Simulation summary

[DD-PBE0] interstitial H in amorphous InGaZnO4 of low density (5.53 g/cm³), 168-atom sample no. 8 (remark: a learned potential made the glass; the activation energy is too high, to judge by measurements): percolation threshold energy for long-range hopping above the most stable site, charge state +1 = 1.61 eV